Q: What does r²SCAN+SOC give for YPdZn in Pnma, No. 62 (r2SCAN structure, axes b < a < c)?
A: The product of bulk resistivity and electron mean free path for current along a, with constant mean free path is 16.1 ×10⁻¹⁶ Ω m², the (ρ₀λ)_b, constant mean free path is 10.2 ×10⁻¹⁶ Ω m², the c-axis ρ₀λ figure of merit in the constant-mean-free-path approximation is 38.8 ×10⁻¹⁶ Ω m² and the resistivity times electron mean free path (same λ for all states, from the directional mean of the conductivity) is 16.2 ×10⁻¹⁶ Ω m².

Task: estimate the LAK result for Hf2SnC MAX phase in P63/mmc (r2SCAN structure).
Answer: product of bulk resistivity and electron mean free path for current along a, with constant mean free path 11.8 ×10⁻¹⁶ Ω m², c-axis ρ₀λ figure of merit in the constant-mean-free-path approximation 20.4 ×10⁻¹⁶ Ω m² and resistivity times electron mean free path (same λ for all states, from the directional mean of the conductivity) 13.7 ×10⁻¹⁶ Ω m²

Task: estimate the LAK result for NiAs-type lanthanum monoiodide (r2SCAN structure) (remark: the structure isn't fully relaxed; without dispersion, so weakly bound layers or chains may lie too far apart).
Answer: product of bulk resistivity and electron mean free path for current along a, with constant mean free path 27.9 ×10⁻¹⁶ Ω m², c-axis ρ₀λ figure of merit in the constant-mean-free-path approximation 100 ×10⁻¹⁶ Ω m² and resistivity times electron mean free path (same λ for all states, from the directional mean of the conductivity) 36.8 ×10⁻¹⁶ Ω m²

Task: estimate the LAK result for CuSe2 in Pa-3 (r2SCAN structure).
Answer: ρ₀λ product (constant mean free path approximation) 15.3 ×10⁻¹⁶ Ω m²

Task: estimate the TASK result for C15 Al2Y (remark: not checked against measurements).
Answer: ρ₀λ product (constant mean free path approximation) 18.4 ×10⁻¹⁶ Ω m²

Q: What does HSE06 hybrid DFT give for L11 PtCu in R-3m (r2SCAN structure)?
A: The product of bulk resistivity and electron mean free path for current along a, with constant mean free path is 6.85 ×10⁻¹⁶ Ω m², the c-axis ρ₀λ figure of merit in the constant-mean-free-path approximation is 15.7 ×10⁻¹⁶ Ω m² and the resistivity times electron mean free path (same λ for all states, from the directional mean of the conductivity) is 8.43 ×10⁻¹⁶ Ω m².

Q: What does LAK give for alpha-LiBi (r2SCAN structure)?
A: The product of bulk resistivity and electron mean free path for current along a, with constant mean free path is 8.42 ×10⁻¹⁶ Ω m², the c-axis ρ₀λ figure of merit in the constant-mean-free-path approximation is 16.4 ×10⁻¹⁶ Ω m² and the resistivity times electron mean free path (same λ for all states, from the directional mean of the conductivity) is 10.0 ×10⁻¹⁶ Ω m².

Q: What does LAK give for MgNi6Ge6 in P6/mmm, No. 191 (r2SCAN structure)?
A: The product of bulk resistivity and electron mean free path for current along a, with constant mean free path is 20.2 ×10⁻¹⁶ Ω m², the c-axis ρ₀λ figure of merit in the constant-mean-free-path approximation is 8.28 ×10⁻¹⁶ Ω m² and the resistivity times electron mean free path (same λ for all states, from the directional mean of the conductivity) is 13.7 ×10⁻¹⁶ Ω m².

Q: What does r²SCAN+SOC give for NbGa3 in I4/mmm, No. 139 (r2SCAN structure)?
A: The product of bulk resistivity and electron mean free path for current along a, with constant mean free path is 62.6 ×10⁻¹⁶ Ω m², the c-axis ρ₀λ figure of merit in the constant-mean-free-path approximation is 51.2 ×10⁻¹⁶ Ω m² and the resistivity times electron mean free path (same λ for all states, from the directional mean of the conductivity) is 58.3 ×10⁻¹⁶ Ω m².

Q: What does r²SCAN+SOC give for MgAu2Ga in P6_3/mmc, No. 194 (r2SCAN structure)?
A: The product of bulk resistivity and electron mean free path for current along a, with constant mean free path is 11.9 ×10⁻¹⁶ Ω m², the c-axis ρ₀λ figure of merit in the constant-mean-free-path approximation is 27.6 ×10⁻¹⁶ Ω m² and the resistivity times electron mean free path (same λ for all states, from the directional mean of the conductivity) is 14.7 ×10⁻¹⁶ Ω m².

Q: What does r2SCAN meta-GGA give for Rh2As in Fm-3m (remark: not checked against measurements)?
A: The ρ₀λ product (constant mean free path approximation) is 10.3 ×10⁻¹⁶ Ω m².

Task: estimate the RPBE result for HfOsSi in P-62m, No. 189 (remark: not checked against measurements; the phonons aren't converged; the lattice has imaginary phonons at 295 K in one or more functionals).
Answer: product of bulk resistivity and electron mean free path for current along a, with constant mean free path 34.6 ×10⁻¹⁶ Ω m², c-axis ρ₀λ figure of merit in the constant-mean-free-path approximation 7.07 ×10⁻¹⁶ Ω m² and ρλ averaged over directions at constant λ 15.1 ×10⁻¹⁶ Ω m²

Task: estimate the r2SCAN meta-GGA result for titanium carbosilicide MAX phase (remark: not checked against measurements).
Answer: product of bulk resistivity and electron mean free path for current along a, with constant mean free path 15.4 ×10⁻¹⁶ Ω m², c-axis ρ₀λ figure of merit in the constant-mean-free-path approximation 14.3 ×10⁻¹⁶ Ω m² and ρλ averaged over directions at constant λ 15.0 ×10⁻¹⁶ Ω m²

Q: What does DFT (PBEsol) give for Ba2Pd in Pnma, No. 62 (r2SCAN structure, axes b < a < c)?
A: The product of bulk resistivity and electron mean free path for current along a, with constant mean free path is 27.2 ×10⁻¹⁶ Ω m², the (ρ₀λ)_b, constant mean free path is 34.1 ×10⁻¹⁶ Ω m², the c-axis ρ₀λ figure of merit in the constant-mean-free-path approximation is 58.0 ×10⁻¹⁶ Ω m² and the resistivity times electron mean free path (same λ for all states, from the directional mean of the conductivity) is 36.0 ×10⁻¹⁶ Ω m².

Task: estimate the DFT (PBEsol) result for C15 ZrMo2 (r2SCAN structure).
Answer: ρ₀λ product (constant mean free path approximation) 11.8 ×10⁻¹⁶ Ω m²

Q: What does r2SCAN meta-GGA give for La2Ni3 in Cmce, No. 64 (r2SCAN structure, axes a < c < b)?
A: The product of bulk resistivity and electron mean free path for current along a, with constant mean free path is 15.8 ×10⁻¹⁶ Ω m², the (ρ₀λ)_b, constant mean free path is 17.6 ×10⁻¹⁶ Ω m², the c-axis ρ₀λ figure of merit in the constant-mean-free-path approximation is 16.1 ×10⁻¹⁶ Ω m² and the resistivity times electron mean free path (same λ for all states, from the directional mean of the conductivity) is 16.4 ×10⁻¹⁶ Ω m².

Q: What does RPBE give for Li2RhAl in F-43m, No. 216 (remark: not checked against measurements)?
A: The ρ₀λ product (constant mean free path approximation) is 9.94 ×10⁻¹⁶ Ω m².

Task: estimate the DFT (PBEsol) result for trigonal BaSi2 in P-3m1 (r2SCAN structure).
Answer: product of bulk resistivity and electron mean free path for current along a, with constant mean free path 22.4 ×10⁻¹⁶ Ω m², c-axis ρ₀λ figure of merit in the constant-mean-free-path approximation 28.8 ×10⁻¹⁶ Ω m² and resistivity times electron mean free path (same λ for all states, from the directional mean of the conductivity) 24.2 ×10⁻¹⁶ Ω m²

Task: estimate the r²SCAN+SOC result for HfGa in Pbcm (r2SCAN structure, axes c < b < a).
Answer: product of bulk resistivity and electron mean free path for current along a, with constant mean free path 88.9 ×10⁻¹⁶ Ω m², (ρ₀λ)_b, constant mean free path 30.7 ×10⁻¹⁶ Ω m², c-axis ρ₀λ figure of merit in the constant-mean-free-path approximation 17.9 ×10⁻¹⁶ Ω m² and resistivity times electron mean free path (same λ for all states, from the directional mean of the conductivity) 30.1 ×10⁻¹⁶ Ω m²

Task: estimate the HSE06 hybrid DFT result for Li2AgSn2 in I4_1/amd, No. 141 (r2SCAN structure).
Answer: product of bulk resistivity and electron mean free path for current along a, with constant mean free path 19.8 ×10⁻¹⁶ Ω m², c-axis ρ₀λ figure of merit in the constant-mean-free-path approximation 30.0 ×10⁻¹⁶ Ω m² and resistivity times electron mean free path (same λ for all states, from the directional mean of the conductivity) 22.3 ×10⁻¹⁶ Ω m²

Q: What does r2SCAN meta-GGA give for Ru7B3 in P6_3mc, No. 186 (r2SCAN structure)?
A: The product of bulk resistivity and electron mean free path for current along a, with constant mean free path is 17.0 ×10⁻¹⁶ Ω m², the c-axis ρ₀λ figure of merit in the constant-mean-free-path approximation is 12.0 ×10⁻¹⁶ Ω m² and the resistivity times electron mean free path (same λ for all states, from the directional mean of the conductivity) is 14.9 ×10⁻¹⁶ Ω m².

Q: What does HSE06 hybrid DFT give for Pt5Ga3 in Cmmm, No. 65 (r2SCAN structure, axes c < a < b) (remark: the lattice has imaginary phonons at 295 K in one or more functionals)?
A: The product of bulk resistivity and electron mean free path for current along a, with constant mean free path is 10.1 ×10⁻¹⁶ Ω m², the (ρ₀λ)_b, constant mean free path is 29.7 ×10⁻¹⁶ Ω m², the c-axis ρ₀λ figure of merit in the constant-mean-free-path approximation is 13.7 ×10⁻¹⁶ Ω m² and the resistivity times electron mean free path (same λ for all states, from the directional mean of the conductivity) is 14.6 ×10⁻¹⁶ Ω m².

Q: What does r2SCAN meta-GGA give for rock-salt YSe in Fm-3m (r2SCAN structure) (remark: the lattice has imaginary phonons at 295 K in one or more functionals)?
A: The ρ₀λ product (constant mean free path approximation) is 10.7 ×10⁻¹⁶ Ω m².

Q: What does DFT (PBEsol) give for Ni2ZrSn in Fm-3m, No. 225 (r2SCAN structure)?
A: The ρ₀λ product (constant mean free path approximation) is 13.5 ×10⁻¹⁶ Ω m².